Simulation summary

With r2SCAN meta-GGA, we obtain for the strontium copper silicide SrCuSi in P63/mmc, hexagonal a DOS within ~0.2 eV of E_F of 0.642 states/eV per atom, a direction-averaged ω_p of 4.851 eV, a free-carrier plasma energy in the ab plane of 5.898 eV, a Drude ħω_p (c-axis component) of 1.014 eV, a direction-averaged ρλ of 14.60 10⁻¹⁶ Ω m² and a resistivity–mean free path product in the basal plane of 10.08 10⁻¹⁶ Ω m².

Calculations on the scandium zinc silicide Sc3Zn4Si2 in P-62m, hexagonal with DFT (PBEsol) yield a heat of formation of -0.61 eV/atom.

With DFT (PBEsol), we obtain for Na3H2F in Immm a directionally averaged hole effective mass (harmonic mean) of 1.604 m_0, a Voigt–Reuss–Hill shear modulus of 23.03 GPa, a VRH Young's modulus of 55.14 GPa, a ν_H of 0.197 and a v_L (polycrystal) of 5.694 km/s.

Calculations on the vanadium aluminum boride VAlB in Cmcm, orthorhombic with r2SCAN meta-GGA yield a DOS within ~0.2 eV of E_F of 0.571 states/eV per atom, a direction-averaged ω_p of 4.028 eV and a direction-averaged ρλ of 12.34 10⁻¹⁶ Ω m².

With HSE06 hybrid DFT, we obtain for AgBa2TlI6 in R3 a calculated E_gap of 3.57 eV.

Calculations on AgCuB2S4 in I-4, tetragonal with HSE06 hybrid DFT (remark: doubtful: it includes the strain energy of another functional's geometry) yield a formation energy referenced to the I-42d phases of CuBS2 and AgBS2 of 27.06 meV per atom.

With r2SCAN meta-GGA, we obtain for Pb2CaBr5Cl in Cm, monoclinic a heat of formation of -1.64 eV/atom.

With SevenNet-l3i5+D3(BJ) (machine-learned potential), we obtain for triclinic CaGe2O5 a heat of formation of -2.17 eV/atom.